First-principles data

Crystal, Symmetry, Method, Result
Mg4In5Al, P4/mmm, DFT (r2SCAN), ρλ figure of merit along the worst transport axis 11.5 ×10⁻¹⁶ Ω m²
Ti5ZnAl2, #139, DFT (r2SCAN), ρλ figure of merit along the worst transport axis 27.6 ×10⁻¹⁶ Ω m²; current spin polarization 17 %
Ag2CuF5, #55, r²SCAN+U, ρλ figure of merit along the worst transport axis 134 ×10⁻¹⁶ Ω m²; current spin polarization -100 %
α-MoSi2, -, DFT (r2SCAN), ρλ figure of merit along the worst transport axis 64.4 ×10⁻¹⁶ Ω m²